Simulation summary

Task: estimate the revTPSS result for Sr2LaNbO6 in I4/m.
Answer: volume 15.4 Å³ per atom

Task: estimate the PBEsol result for aluminum orthotantalate (AlTaO4) in No. 36 (under +2.25% shear between [001] and [010]).
Answer: energy relative to the unstrained cell 1.858 meV/atom and shear stress 2.229 GPa